At the DFT (r2SCAN) level, a (121)-oriented tetragonal RhPt4 surface (I4/m) (top layer RhPt4, then RhPt4) shows a WF of 5.58 eV. According to hybrid DFT (HSE06), the V_Ga defect in wurtzite gallium mononitride (P6_3mc) (remark: shallow levels aren't counted) has a q_max (most positive stable charge) of 1 e and a lowest stable net charge of -3 e. According to r2SCAN+rVV10 with HSE06 band edges, the Ni_Nb defect in cubic Ag3NbS4 (P-43m) (remark: further charges may be stable) has an emission bandwidth at room temperature for electron capture by a center of charge 0 of 0.20 eV. At the hybrid DFT (HSE06) level, the (102) surface of La2SiO5 (P21/c) (ending in 2 O over O, from the bulk band edges) shows an electron affinity (EA) of 0.95 eV. At the r2SCAN+rVV10 with HSE06 band edges level, the Sb_Ge defect in monoclinic Ba2GeTe2Se2 (P2_1/m) shows a number of singly occupied orbitals in the +1 charge state of 0.00, a number of singly occupied orbitals in the 0 charge state of 1 and a number of singly occupied orbitals in the -1 charge state of 0.00. According to DFT (r2SCAN), a (103)-oriented tetragonal LaMnCoSi2 surface (I-4m2) (top layer Mn, then Si) has a WF of 3.40 eV. According to r2SCAN+rVV10, the (111) surface of C8H10BaN2O7 (C2/c) (ending in 2 H (out of CH4O2) over O, half a plane of H, CH2O2 (out of CH4O2) and H, from the bulk band edges) has an ionization potential (IP) of 6.45 eV. According to r2SCAN+U+rVV10, monoclinic Mn2BrCl3 (C2/m) has a cell volume per atom of 24.0 Å^3/atom.